compound & space group & theory & result \\
\hline
MgZrGaAl & Pmmm & r²SCAN & cell volume per atom 18.0 Å³/atom \\
Ba3 Mg4 Pd4 & No. 71 & r²SCAN & real permittivity ε′ at 633 nm -4.3; Im(ε) at 633 nm 13 \\
Fr1 O2 Sm1 & No. 166 & r²SCAN & electron effective mass 0.44 m₀ \\
SrMgAu2Ge2 & P-3m1 & r²SCAN & Sr 4d partial density of states at the Fermi level per eV per Sr atom 0.46; Au 5d partial density of states at the Fermi level per eV per Au atom 0.11; Ge 4s partial density of states at the Fermi level per eV per Ge atom 0.025; Ge 4p partial density of states at the Fermi level per eV per Ge atom 0.56 \\
Ca4Nb2O9 & P21/c & r²SCAN & electron effective mass 1.80 m₀ \\
Pd1 Pt1 Zn1 Zr1 & No. 119 & r²SCAN & Zr 4d electron count per atom (filled states) 3.2; occupied Zr 4d band center relative to the Fermi level -3.16 eV; Pd 4d electron count per atom (filled states) 9.3; occupied Pd 4d band center relative to the Fermi level -3.89 eV; Pt 5d electron count per atom (filled states) 9.0; occupied Pt 5d band center relative to the Fermi level -4.04 eV \\
Ag1 Br4 Po1 & No. 66 & r2SCAN+rVV10 & ε″ (interband, 3 eV) 2.4; ε″ (interband, 5 eV) 2.6 \\
Ni1 Sc1 Si2 Ti1 & No. 12 & r²SCAN & magnitude of the Ti quadrupole coupling constant 19.9 MHz; highest Ti NQR frequency 3.85 MHz; Vzz(Ni) 2.52 ×10²¹ V/m²; quadrupole asymmetry parameter for nickel 0.39; magnitude of the Ni quadrupole coupling constant 9.88 MHz; highest Ni NQR frequency 5.07 MHz \\
Ge1 Hf1 Ta1 & No. 62 & r²SCAN & mean Hf Bader volume 15.2 Å³; mean Ta Bader volume 18.3 Å³; mean Ge Bader volume 20.8 Å³ \\
RaSrMgP2 & Cmc21 & HSE06 & calculated minimum direct energy gap 1.78 eV; calculated band gap including spin-orbit coupling 1.58 eV; calculated smallest same-k valence-to-conduction gap with SOC 1.78 eV \\
Bi4 Mn1 Se7 & No. 8 & r2SCAN+rVV10 & distance to the convex hull 21 meV/atom; cohesive energy of the solid 3.21 eV per atom; mass per unit volume 7.25 g/cc; SOC-corrected formation energy -0.413 eV per atom \\
Ag1 Co1 Hf4 & No. 123 & r²SCAN & Hf 5d electron count per atom (filled states) 3.1; occupied Hf 5d band center relative to the Fermi level -1.65 eV; Co 3d electron count per atom (filled states) 7.8; occupied Co 3d band center relative to the Fermi level -2.21 eV; Ag 4d electron count per atom (filled states) 9.7; occupied Ag 4d band center relative to the Fermi level -5.39 eV \\